Simulation summary

Ca2MnTa2O8 (C2/c) by r2SCAN+U => magnitude of the Mn spin magnetic moment with spin-orbit coupling 4.22 μB
Li7NpO6 (R3) by r2SCAN meta-GGA => magnitude of the Np spin magnetic moment with spin-orbit coupling 1.60 μB, total spin mag. moment incl. SO coupling 1.78 μB per formula unit
double perovskite Sr2CaIrO6 by r2SCAN meta-GGA => magnitude of the Ir spin magnetic moment with spin-orbit coupling 1.10 μB, magnitude of the O spin magnetic moment with spin-orbit coupling 0.15 μB
Mn3RhPt12 (P4/mmm) by r2SCAN meta-GGA => magnitude of the Mn spin magnetic moment with spin-orbit coupling 4.07 μB, magnitude of the Rh spin magnetic moment with spin-orbit coupling 0.84 μB, total spin mag. moment incl. SO coupling 1.70 μB per formula unit
Hf3Mn2Al6 (Pmmn) by r2SCAN meta-GGA => magnitude of the Hf spin magnetic moment with spin-orbit coupling 0.15 μB, magnitude of the Mn spin magnetic moment with spin-orbit coupling 2.97 μB
AgPbPuCl6 (P42nm) by r2SCAN+rVV10 => magnitude of the Pu spin magnetic moment with spin-orbit coupling 4.54 μB, total spin mag. moment incl. SO coupling 4.85 μB per formula unit
BaAg2PuCl8 (P-1) by r2SCAN+rVV10 => magnitude of the Pu spin magnetic moment with spin-orbit coupling 3.72 μB, total spin mag. moment incl. SO coupling 3.85 μB per formula unit
CrPdAu6 (P4/mmm) by r2SCAN meta-GGA => magnitude of the Cr spin magnetic moment with spin-orbit coupling 3.86 μB
NaMgPuCl6 (P-31c) by r2SCAN+U => magnitude of the Pu spin magnetic moment with spin-orbit coupling 4.56 μB, total spin mag. moment incl. SO coupling 4.86 μB per formula unit
Rb3Na2UF9 (P-3m1) by r2SCAN+U => magnitude of the U spin magnetic moment with spin-orbit coupling 1.57 μB, total spin mag. moment incl. SO coupling 1.91 μB per formula unit
TaMn2Ni9 (P4/mmm) by r2SCAN meta-GGA => magnitude of the Mn spin magnetic moment with spin-orbit coupling 3.66 μB, total spin mag. moment incl. SO coupling 11.12 μB per formula unit
NiIrCu2 (P4mm) by r2SCAN meta-GGA => magnitude of the Ni spin magnetic moment with spin-orbit coupling 0.68 μB, magnitude of the Ir spin magnetic moment with spin-orbit coupling 0.60 μB, total spin mag. moment incl. SO coupling 1.27 μB per formula unit
Np2C3 (I-43d) by r2SCAN meta-GGA => magnitude of the Np spin magnetic moment with spin-orbit coupling 2.75 μB
PuP2O7 (Pa-3) by r2SCAN meta-GGA => magnitude of the Pu spin magnetic moment with spin-orbit coupling 3.37 μB, total spin mag. moment incl. SO coupling 3.83 μB per formula unit
KAg2NpCl8 (P-1) by r2SCAN+rVV10 => magnitude of the Ag spin magnetic moment with spin-orbit coupling 0.18 μB, magnitude of the Np spin magnetic moment with spin-orbit coupling 2.68 μB, total spin mag. moment incl. SO coupling 1.88 μB per formula unit
Ca2MnNpO6 (R-3) by r2SCAN+U => magnitude of the Mn spin magnetic moment with spin-orbit coupling 4.05 μB, magnitude of the Np spin magnetic moment with spin-orbit coupling 1.28 μB, total spin mag. moment incl. SO coupling 5.92 μB per formula unit
Tl4V3F10 (I4/mmm) by r2SCAN+U => magnitude of the V spin magnetic moment with spin-orbit coupling 2.25 μB
NiPd8Au2 (P-1) by r2SCAN meta-GGA => magnitude of the Ni spin magnetic moment with spin-orbit coupling 1.28 μB, magnitude of the Pd spin magnetic moment with spin-orbit coupling 0.24 μB, total spin mag. moment incl. SO coupling 3.10 μB per formula unit
Na3PuHf2Te6 (C2/m) by r2SCAN+rVV10 => magnitude of the Pu spin magnetic moment with spin-orbit coupling 5.03 μB, magnitude of the Hf spin magnetic moment with spin-orbit coupling 0.37 μB
K4MnU3S12 (Im-3m) by r2SCAN+rVV10 => magnitude of the Mn spin magnetic moment with spin-orbit coupling 4.25 μB, magnitude of the U spin magnetic moment with spin-orbit coupling 0.17 μB, total spin mag. moment incl. SO coupling 4.96 μB per formula unit
LaYNpO6 (P-31c) by r2SCAN meta-GGA => magnitude of the Np spin magnetic moment with spin-orbit coupling 0.94 μB, total spin mag. moment incl. SO coupling 0.94 μB per formula unit
Rb4Y3PaSe8 (R-3m) by r2SCAN+rVV10 => magnitude of the Pa spin magnetic moment with spin-orbit coupling 1.14 μB, total spin mag. moment incl. SO coupling 1.63 μB per formula unit
WFe2Zn (Fm-3m) by r2SCAN meta-GGA => magnitude of the Fe spin magnetic moment with spin-orbit coupling 2.40 μB
Rb4AcU3Te8 (R-3m) by r2SCAN+rVV10 => magnitude of the U spin magnetic moment with spin-orbit coupling 2.68 μB, total spin mag. moment incl. SO coupling 8.68 μB per formula unit
K2MnCr2Te6 (C2/m) by r2SCAN+rVV10 => magnitude of the Mn spin magnetic moment with spin-orbit coupling 3.70 μB, magnitude of the Cr spin magnetic moment with spin-orbit coupling 3.16 μB, magnitude of the Te spin magnetic moment with spin-orbit coupling 0.15 μB, total spin mag. moment incl. SO coupling 9.12 μB per formula unit
NpAm4O10 (I4/mmm) by r2SCAN meta-GGA => magnitude of the Np spin magnetic moment with spin-orbit coupling 2.19 μB, magnitude of the Am spin magnetic moment with spin-orbit coupling 4.70 μB, magnitude of the O spin magnetic moment with spin-orbit coupling 0.11 μB, total spin mag. moment incl. SO coupling 22.23 μB per formula unit
Fe4Te3Se (Imm2) by r2SCAN+rVV10 => magnitude of the Fe spin magnetic moment with spin-orbit coupling 3.06 μB
TlMnFe2Cl8 (P1) by r2SCAN+U+rVV10 => magnitude of the Mn spin magnetic moment with spin-orbit coupling 4.39 μB, total spin mag. moment incl. SO coupling 4.00 μB per formula unit
Ra2Cu(PO4)2 (C2/m) by r2SCAN meta-GGA => magnitude of the Cu spin magnetic moment with spin-orbit coupling 0.68 μB
Rb2PdSnBr6 (Fm-3m) by r2SCAN+rVV10 => magnitude of the Pd spin magnetic moment with spin-orbit coupling 0.56 μB
GdSbI6 (C2) by r2SCAN+rVV10 => magnitude of the Gd spin magnetic moment with spin-orbit coupling 6.98 μB, total spin mag. moment incl. SO coupling 6.97 μB per formula unit
Na3U3SnS8 (R-3m) by r2SCAN meta-GGA => magnitude of the U spin magnetic moment with spin-orbit coupling 2.02 μB, total spin mag. moment incl. SO coupling 6.65 μB per formula unit